formula & symmetry & functional & average DOS within approximately ±0.2 eV of the Fermi level [states/eV per atom] & average vF [10⁵ m/s] \\
\hline
rock-salt TiC & Fm-3m & GGA-PBE & 0.150 & 5.678 \\